First-principles data

Compound	Symmetry	System	Method	Remark	Result
ScZrP2 (scandium zirconium phosphide)	P4/mmm, #123	-	DFT-LDA	-	density of states N(E) averaged over approximately E_F ± 0.2 eV 0.356 states/eV per atom; ⟨v_F⟩ 6.758 10⁵ m/s
Au-Zn-Al compound Au5Zn4Al	P4/mmm, #123	on the lattice of Pd5Zn4Al	r²SCAN	-	density of states N(E) averaged over approximately E_F ± 0.2 eV 0.210 states/eV per atom
Co-Ga-Al compound CoGaAl2	Cmcm, #63	-	HSE	-	density of states N(E) averaged over approximately E_F ± 0.2 eV 0.231 states/eV per atom; Voigt–Reuss–Hill shear modulus 55.20 GPa; Hill-averaged Young's modulus 143.0 GPa; isotropic Poisson ratio (VRH) 0.295; longitudinal acoustic velocity (polycrystalline average) 5.892 km s⁻¹; polycrystalline shear wave velocity 3.178 km s⁻¹
Mg-In-Al compound Mg6InAl	P4/mmm, #123	-	r²SCAN	-	density of states N(E) averaged over approximately E_F ± 0.2 eV 0.368 states/eV per atom
LiTiPb2O6 (lithium titanium lead oxide)	R3, #146	-	BLYP	-	density of states N(E) averaged over approximately E_F ± 0.2 eV 0.296 states/eV per atom
SmNiRuGe2 (samarium nickel ruthenium germanide)	I-4m2, #119	at 4.5 GPa	optB88-vdW+U+SOC	-	density of states N(E) averaged over approximately E_F ± 0.2 eV 0.870 states/eV per atom; highest spin moment of any atom 5.276 μB; maximum magnitude of the site-projected orbital moment 1.478 μB
Sr-Ag-Al compound SrAg2Al3	P6/mmm, #191	-	MS0	-	density of states N(E) averaged over approximately E_F ± 0.2 eV 0.259 states/eV per atom
Ga5N3As2	R3m, #160	on the lattice of Ga5N3P2	r²SCAN	-	density of states N(E) averaged over approximately E_F ± 0.2 eV 0.047 states/eV per atom
L21 SnCo2V	-	-	GGA-PBEsol	-	density of states N(E) averaged over approximately E_F ± 0.2 eV 1.228 states/eV per atom; ⟨v_F⟩ 1.466 10⁵ m/s; near-E_F spin polarization 43.68 %; highest spin moment of any atom 1.067 μB
GeSi8C	R3m, #160	-	r²SCAN	doubtful	density of states N(E) averaged over approximately E_F ± 0.2 eV 0.043 states/eV per atom
ε-TaN	P-62m, #189	-	MS2	doubtful: the average over energy may be far from the value at the Fermi level itself, and can even change the other way	density of states N(E) averaged over approximately E_F ± 0.2 eV 0.093 states/eV per atom
La5InSe4 (lanthanum indium selenide)	I4/m, #87	+2% uniaxial strain along [110], other dimensions held	r²SCAN	-	density of states N(E) averaged over approximately E_F ± 0.2 eV 0.454 states/eV per atom; ΔE vs. the undeformed cell 4.208 meV atom⁻¹; uniaxial tensile stress (negative in compression) 2.231 GPa